DFT results

Task: estimate the HSE06 on r2SCAN geometries result for a Zn atom (bonded to 4 O; 3.82 Å from the defect) at an O vacancy (charge +2; the missing O was bonded to 2 In and 2 Zn; nearest metals Zn at 2.3 Å, In at 2.4 Å, Zn at 2.5 Å, In at 2.6 Å and Zn at 3.0 Å) in amorphous In-Ga-Zn oxide (In:Ga:Zn = 5:1:6) (remark: such values missed their lab check; a learned potential made the glass).
Answer: ⁶⁷Zn NMR quadrupolar coupling parameter C_Q 13.5 MHz

Task: estimate the r2SCAN+rVV10 result for polar orthorhombic (Pca21) ZrO2 with Al on 6.25% of the cation sites and compensating vacancies on 1.56% of the O sites, with the dopants filling adjacent cation planes in turn, normal to the polar phase's b axis (stress-free, Zr30Al2O63 cell).
Answer: Q_Bader(Al), mean 2.59 e, Q_Bader(Zr), mean 2.69 e and Q_Bader(O), mean -1.36 e